Calculated properties

antipolar orthorhombic Pbca ZrO2 with a lanthanum cation fraction of 6.25% and a compensating oxygen-vacancy concentration of 1.56% of O sites, epitaxial constraint: polar phase (001), biaxial strain -3%, orientation of lowest energy for this phase, 1 SQS, Zr30La2O63 | HSE06 on r²SCAN+rVV10 geometries (remark: not checked against measurements) | theoretical band gap (counting any defect levels): 5.04 eV
perovskite-phase SrHfO3 with Ce occupying 1 of the Hf sites in 8 formula units, space group P-1, zero stress | HSE06 on r²SCAN+rVV10 geometries (remark: not checked against measurements) | theoretical band gap: 4.62 eV
(110) MgO/ZnO superlattice in the rock-salt structure, 2 and 1 cation planes in turn, stress-free, space group Immm | HSE06 on r²SCAN+rVV10 geometries (remark: not checked against measurements) | theoretical band gap: 4.83 eV
a bilayer of PtSSe (S-Pt-Se from the bottom) on GaS in AbbA CaB stacking, sites lettered from the bottom, anions in capitals, strained to a common lattice | HSE06 on r²SCAN+rVV10 geometries (remark: not checked against measurements) | theoretical band gap: 1.84 eV
anatase TiO2 with 4 Ti replaced by P and 1 Ti vacancy per 12 f.u., energetically preferred among sampled configurations, mechanically free, P1 structure | HSE06 on r²SCAN+rVV10 geometries (remark: not checked against measurements; the anatase cell is partly reconstructed) | theoretical band gap: 4.28 eV
layered hexagonal GaN alloyed with Mg and Ta (4.17% and 2.08% of the cation sublattice, respectively), flat layers imposed, 0 GPa, Ga45Mg2TaN48 quasirandom supercell, single configuration | PBEsol (remark: the same calculation in HSE06 missed its lab check) | theoretical band gap (counting any defect levels): 1.37 eV
SrZrO3 in the perovskite structure with 1 Sc and 1 F substituting for Zr and O, respectively, per 8 f.u., energetically preferred among sampled configurations, mechanically free, P1 structure | DD-PBE0 on r²SCAN+rVV10 geometries (remark: not checked against measurements) | theoretical band gap: 5.79 eV
zinc blende Zn0.67Mg0.33O with La on 8.33% of the cation sites and compensating vacancies on 4.17% of the cation sites, stress-free, one quasi-random Zn26Mg16La4O48 cell | HSE06 on r²SCAN+rVV10 geometries (remark: this method missed its lab check) | theoretical band gap (counting any defect levels): 3.41 eV
rock-salt MgO with 2 Ge for Mg and 2 Mg vacancies per 16 formula units, most stable ordering identified (P4mm), optimized at zero stress | r²SCAN+rVV10 (remark: not checked against measurements) | theoretical band gap: 3.74 eV
planar-constrained hexagonal h-Zn0.67Mg0.33O doped with Si on 2.08% of cation sites and charge-balanced by 2.08% cation vacancies, 0 GPa, Zn30Mg16SiO48 quasirandom supercell, single configuration | r2SCAN (remark: the same calculation in HSE06 missed its lab check) | theoretical band gap (counting any defect levels): 1.71 eV
layered hexagonal (held flat) AlN with Mg on 8.33% of the cation sites and Hf on 8.33% of the cation sites, clamped to the wurtzite phase's (0001) plane at +1% biaxial strain, one quasi-random Al40Mg4Hf4N48 cell | HSE06 on r²SCAN+rVV10 geometries (remark: this method missed its lab check) | theoretical band gap (counting any defect levels): 3.09 eV
N-doped antipolar Pbca Hf0.5Zr0.5O2 (3.12% of anion sites) with charge-compensating vacancies on 1.56% of the O sites, epitaxial constraint: polar phase (001), biaxial strain 0%, orientation of lowest energy for this phase, 1 SQS, Hf16Zr16O61N2 | HSE06 on r²SCAN+rVV10 geometries (remark: not checked against measurements) | theoretical band gap (counting any defect levels): 4.63 eV